According to rev-vdW-DF2, Ru(CH3)Cp(CO)2 adsorbed on Ru(0001) precovered with 1.9 (Cp) per nm² (1.59 nm² of surface per periodic cell) (remark: this method missed its lab check on clean surfaces) has an adsorption energy (negative values indicate binding) of -2.86 eV.
According to RPBE//rev-vdW-DF2, SiH$_2$Cl$_2$ adsorbed on Si-terminated TaSi$_2$(10$\bar{1}$2) with 11.8 × 10¹⁴ atoms/cm² of predeposited Si (1.53 nm² of surface per periodic cell) (remark: the same calculation in rev-vdW-DF2 missed its lab check on clean surfaces) has an adsorption energy (negative values indicate binding) of 0.30 eV.